| Crystal | Space group | Method | Atomic volume [Å³/atom] |
|---|---|---|---|
| Be3 Hg1 Se4 | #215 | PBE0 | 19.9 |